Simulation summary

| Formula | Symmetry | System | Theory | Remark | Static k value | experimental value |
|---|---|---|---|---|---|---|
| CdGa4P4Se | R3m | +1% uniaxial strain along [0001], other dimensions held | r²SCAN | - | 12 | - |
| wolframite-type InVO4 | P2/c | - | r²SCAN | - | 30 | - |
| monoclinic BiFO$_{3}$S | #11 | - | GGA-PBEsol | - | 19 | - |
| FrKCl2 | R-3m | - | r²SCAN | - | 5 | - |
| trigonal HfO$_{6}$Pd$_{2}$ | #162 | - | r²SCAN | - | 21 | - |
| tetragonal AsBeCs | #129 | - | r²SCAN | doubtful | 13 | - |
| SrGaInS4 | P4/nbm | - | r²SCAN | - | 11 | - |
| monoclinic Cl$_{2}$I$_{2}$LiNa$_{3}$ | #5 | - | r²SCAN | - | 4 | - |
| Ga3AlP2As2 | Fmm2 | +1.8% shear strain between [010] and [001] | GGA-PBEsol | doubtful | 13 | - |
| orthorhombic Al$_{4}$As$_{4}$GaSb | #44 | - | GGA-PBEsol | doubtful | 13 | - |
| trigonal GaGeO$_{3}$ | #162 | -3.6% strain applied along the [11$\bar{2}$0] axis | GGA-PBEsol | - | 10 | - |
| gamma-TeO2 | P212121 | +4.5% shear strain between [010] and [001] | GGA-PBEsol | - | 18 | unstrained TeO2 (P41212): static permittivity 23.4 (single crystal, 298 K) |
| rhombohedral CdK$_{2}$P$_{2}$Rb$_{2}$ | #166 | - | GGA-PBEsol | doubtful | 9 | - |
| tetragonal AgCdO$_{4}$P | #82 | constrained to the NaCdPO$_{4}$ lattice | r²SCAN | - | 9 | - |
| c-BN | - | +2% [001] uniaxial strain, lateral dimensions fixed | r²SCAN | - | 7 | unstrained BN (cubic, F-43m): static permittivity 7.1 (300 K, IR reflectivity) |
| tetragonal AgScSe$_{4}$Si | #82 | - | r²SCAN | - | 9 | - |